When RbIn3Cr2O8(OH)6 in R-3m, rhombohedral is calculated with DFT-r2SCAN, the electronic contribution to the dielectric constant is 3.12, the lattice contribution to the permittivity ε_latt is 3.78, the real part of the refractive index is 1.77, the Δn is 0.020, the sub-bandgap reflectance is 0.077 and the electronic polarisability is 31.6 Å³ per formula unit.

We ran r2SCAN and r2SCAN+rVV10 on lithium guanidinate (CH4LiN3) in P21/c, monoclinic and found that its electronic contribution to the dielectric constant is 2.82, its lattice contribution to the permittivity ε_latt is 1.70, its real part of the refractive index is 1.68, its Δn is 0.098, its sub-bandgap reflectance is 0.064 and its electronic polarisability is 6.31 Å³ per formula unit.